DFT results

| crystal | system | functional | remark | result |
|---|---|---|---|---|
| initially bare Cu(100), then modified (added Cl: 3.9 per nm²) | recoil ejection of Cl from the surface, kick along the outward normal to the Cl atom, which has 4 Cl-Cu bonds to the surface and is outermost, 1.01 nm² cell at 0 K, one trajectory after a recoil of 3.758 eV | r2SCAN molecular dynamics | the fragment may still share charge with the slab where its flight was stopped | strongest attractive force pulling the chlorine atom back towards the surface 1.64 eV/Å; upward displacement of the Cl atom at maximum force 0.76 Å; exit angle relative to the surface normal as the chlorine breaks free 0 degrees; kinetic energy of Cl parallel to the surface at the moment of escape 0.00 eV; kinetic energy Ek of the slab as the chlorine atom comes free of the surface 0.05 eV; displacement of the most displaced slab atom as the chlorine atom clears the surface 0.14 Å |
| initially bare NiSi(010), in the setting Pnma, whose b is the shortest axis, after adsorbing 10.6 Cl per nm² | removal of one surface atom as NiCl2(g), 1.13 nm² cell | r2SCAN+rVV10 | not checked against measurements; a rebuilt layer, which a real surface needn't reach; an upper bound; the starting surface has a lower form | E_removal (easiest site found, any ligands from the surface) 4.18 eV |
| 4H-SiC(0001̄):H | reaction SiH2(g) + H* → SiH3* (insertion in a surface bond) at a surface C atom, 0.98 nm² supercell | ωB97M-V//r2SCAN+rVV10 with a CCSD(T) cluster correction | not checked against measurements; a structure isn't fully relaxed | E_ads before reaction (negative = bound) -0.35 eV; reaction energy relative to the separated reactants -2.85 eV |
| amorphous In-Ga oxide (In:Ga = 1:2) | O atom (bonded to 3 Ga; 3.68 Å from the defect) at interstitial H (charge +1; as a hydroxyl; nearest metals Ga at 2.4 Å, Ga at 2.5 Å, In at 2.6 Å, In at 2.9 Å and In at 3.1 Å) | HSE06 on r2SCAN geometries | such values missed their lab check; a learned potential made the glass | nuclear quadrupole coupling constant C_Q of ¹⁷O 5.57 MHz |